Simulation summary

RbC (space group Pnma), neutral C-site vacancy (V_{C}) (5-fold site), Rb-rich case, periodic cell with 32 atoms by PET-OMat-S+D3(BJ) (machine-learned potential) → formation energy 3.95 eV
LiAuS2 (space group C2/m), (010) surface, 12.4 Å film by DFT-LDA (remark: doubtful: it includes the strain energy of another functional's geometry) → surface energy 1.14 J/m²
TiMo3S4Se2Te2 (space group Cm) by rVV10 → density of states within about 0.4 eV of the Fermi level 0.509 states/eV per atom
ordered K0.25Rb0.75Cl2F (space group I4/mmm) by DFT (r2SCAN) → volume 26.2 Å³ per atom
MgGaAlO4 (space group Cm), neutral Al-site vacancy (V_{Al}) (6-fold site), periodic cell with 28 atoms by DFT-LDA → net spin moment of the cell 3 μB, largest spin moment on one atom 0.542 μB
InPO4 (100) surface (space group I-4), 7.8 Å thick layer by DFT (r2SCAN) → ionization potential 8.63 eV
Rb2PdH6 (space group Fm-3m), Ba replacing Rb (Ba_{Rb}), 1/8 substitution by hybrid DFT (HSE06) (remark: doubtful) → net spin moment of the cell 0.250 μB, largest spin moment on one atom 0.013 μB
Zr2TaSi2 (space group P4/mbm) by DFT (PBEsol) → shear modulus (Hill average) 114.9 GPa, Young's modulus (Hill average) 280.9 GPa, elastic constant C11 337.0 GPa, elastic constant C12 88.30 GPa, elastic constant C13 108.8 GPa, elastic constant C33 242.0 GPa